First-principles data

cluster of 4 In atoms on a MoTe₂ monolayer, lowest-energy 3D or upright configuration by r2SCAN+rVV10 -> shortest intracluster In–In distance 2.78 Å, d_min to surface Te 3.03 Å, cluster charge by Bader (QTAIM) partitioning 0.51 e, μ_spin(cluster), Hirshfeld 0.0 Bohr magnetons, adhesion energy from a single-point free-cluster reference at the supported geometry (positive if bound) 1.84 eV
In_6 cluster on the clean TaC(100) surface, minimum-energy surface-parallel geometry by r2SCAN+rVV10 -> shortest intracluster In–In distance 3.14 Å, d_min to surface C 2.38 Å, cluster charge by Bader (QTAIM) partitioning 0.83 e, μ_spin(cluster), Hirshfeld 0.0 Bohr magnetons, adhesion energy from a single-point free-cluster reference at the supported geometry (positive if bound) 9.77 eV